According to DFT (r2SCAN), C1b MnAuSb has a mean atoms-in-molecules (AIM) basin volume for Mn of 14.2 Å3, a mean atoms-in-molecules (AIM) basin volume for Au of 24.8 Å3 and a mean atoms-in-molecules (AIM) basin volume for Sb of 26.9 Å3.
At the DFT (r2SCAN) level, Sc6Pd2Si (P-62m, No. 189) shows a mean atoms-in-molecules (AIM) basin volume for Sc of 13.6 Å3, a mean atoms-in-molecules (AIM) basin volume for Pd of 34.4 Å3 and a mean atoms-in-molecules (AIM) basin volume for Si of 34.6 Å3.
At the DFT (r2SCAN) level, LaMgMnGe2 (I-4m2, No. 119) shows a mean atoms-in-molecules (AIM) basin volume for La of 23.5 Å3, a mean atoms-in-molecules (AIM) basin volume for Mg of 6.1 Å3, a mean atoms-in-molecules (AIM) basin volume for Mn of 17.3 Å3 and a mean atoms-in-molecules (AIM) basin volume for Ge of 28.8 Å3.
At the DFT (r2SCAN) level, ZrTiB4 (P6/mmm, No. 191) shows a mean atoms-in-molecules (AIM) basin volume for Zr of 11.8 Å3, a mean atoms-in-molecules (AIM) basin volume for Ti of 8.4 Å3 and a mean atoms-in-molecules (AIM) basin volume for B of 9.0 Å3.